Calculated properties

r²SCAN+rVV10 predicts that FE Hf0.5Zr0.5O2(111) (Pca2_1) between (111)-oriented platinum plates with no voltage across them (6 cation planes thick, ordered alloy, fcc Pt strained to fit the film, abrupt single-domain model, polarization counted from cubic fluorite, with 1/2 O added for each outermost cation at its top interface, polarized toward the top interface, planes counted from the interface that the polarization points away from) (remark: not checked against measurements; an electrode reconstructed; the film became distorted at an interface) has a layer-resolved density of states at EF for cation layer 1 of 0.026 per eV per cation, a layer-resolved density of states at EF for cation layer 2 of 0.0017 per eV per cation, a layer-resolved density of states at EF for cation layer 3 of 9.1e-05 per eV per cation, a layer-resolved density of states at EF for cation layer 4 of 0.00013 per eV per cation, a layer-resolved density of states at EF for cation layer 5 of 0.0022 per eV per cation and a layer-resolved density of states at EF for cation layer 6 of 0.025 per eV per cation.